GGA-PBEsol predicts that Ti2ReOs [#225] has a calculated density of 13.53 g/cm3 and a DOS(E_F) of 0.69 per eV per atom.
r2SCAN+rVV10 gives Pr2Pt2O7 pyrochlore a calculated density of 9.11 g/cm3 and an energy relative to competing phases of -41 meV atom⁻¹.
rev-vdW-DF2 predicts that Ge2Te3 [#162] has a calculated density of 5.94 g/cm3, an energy relative to competing phases of 52 meV atom⁻¹ and a DOS(E_F) of 0.44 per eV per atom.
r2SCAN+D4 predicts that beta-GaS [#194] has a calculated density of 3.92 g/cm3 and an energy relative to competing phases of -91 meV atom⁻¹. When GaS (P63/mmc) is measured, the density is 3.86 g/cm³ (298 K).
r²SCAN gives CaSiTeO6 [P312] a calculated density of 4.55 g/cm3, an energy relative to competing phases of 10 meV atom⁻¹ and an E_coh of 5.20 eV/atom.
r²SCAN predicts that BaCeN2 [#194] has a calculated density of 6.88 g/cm3, an energy relative to competing phases of -92 meV atom⁻¹ and an E_coh of 5.17 eV/atom.
r²SCAN gives W3IrB3 [Cmcm] a calculated density of 16.66 g/cm3, an energy relative to competing phases of 55 meV atom⁻¹, an E_coh of 7.41 eV/atom and a DOS(E_F) of 0.47 per eV per atom.
LAK predicts that K4BeP14 [P1] has a calculated density of 1.94 g/cm3 and an energy relative to competing phases of 49 meV atom⁻¹.
r²SCAN gives BeScAlTiO6 [P212121] a calculated density of 3.86 g/cm3, an energy relative to competing phases of 7 meV atom⁻¹ and an E_coh of 6.70 eV/atom.
r²SCAN gives LiCrSb4O8 [#117] a calculated density of 5.38 g/cm3, an energy relative to competing phases of -2 meV atom⁻¹ and an E_coh of 4.41 eV/atom.
r2SCAN+rVV10 predicts that CuCrTiS4 [#91] has a calculated density of 3.99 g/cm3, an energy relative to competing phases of -15 meV atom⁻¹ and an E_coh of 4.75 eV/atom. Experiment gives CuCrTiS4 (spinel, Fd-3m) a density of 3.93 g/cm³ (X-ray density).
r²SCAN gives Ti2Rh6B [#225] a calculated density of 10.00 g/cm3, an energy relative to competing phases of -62 meV atom⁻¹, an E_coh of 6.09 eV/atom and a DOS(E_F) of 0.56 per eV per atom.
revTPSS predicts that Fe3Rh [#139] has a calculated density of 9.52 g/cm3 and a DOS(E_F) of 0.71 per eV per atom.
r2SCAN+U predicts that Lu4GeMo3O14 [#146] has a calculated density of 8.21 g/cm3 and an energy relative to competing phases of 4 meV atom⁻¹.
r²SCAN gives InSn2Sb [#160] a calculated density of 5.56 g/cm3, an energy relative to competing phases of 25 meV atom⁻¹, an E_coh of 2.97 eV/atom and a DOS(E_F) of 0.00 per eV per atom.
r²SCAN predicts that HfRuSi [P-62m] has a calculated density of 10.98 g/cm3, an energy relative to competing phases of 12 meV atom⁻¹, an E_coh of 6.76 eV/atom and a DOS(E_F) of 0.38 per eV per atom.
r²SCAN predicts that YInTe3 [#70] has a calculated density of 5.48 g/cm3, an energy relative to competing phases of 92 meV atom⁻¹ and an E_coh of 3.65 eV/atom.
r2SCAN+rVV10 predicts that MgSb2 [#14] has a calculated density of 4.18 g/cm3, an energy relative to competing phases of 124 meV atom⁻¹ and an E_coh of 2.62 eV/atom.
r2SCAN+U predicts that ZnNiP2O7 [#14] has a calculated density of 4.16 g/cm3 and an energy relative to competing phases of -3 meV atom⁻¹.
r²SCAN predicts that Li3ScTi4Co2Ni3Ge5 [#5] has a calculated density of 6.32 g/cm3, an energy relative to competing phases of 18 meV atom⁻¹ and an E_coh of 4.52 eV/atom.
r²SCAN gives FeTaN2 [P63/mmc] a calculated density of 10.96 g/cm3, an energy relative to competing phases of 188 meV atom⁻¹, an E_coh of 6.24 eV/atom and a DOS(E_F) of 0.21 per eV per atom.
r2SCAN+U predicts that Mn2Ti3GeO12 [#12] has a calculated density of 4.83 g/cm3.
r2SCAN+U+rVV10 gives CuSeCl5 [#5] a calculated density of 3.22 g/cm3.
r²SCAN predicts that monoclinic V6C5 [#12] has a calculated density of 5.70 g/cm3, an energy relative to competing phases of -22 meV atom⁻¹, an E_coh of 6.67 eV/atom and a DOS(E_F) of 0.56 per eV per atom.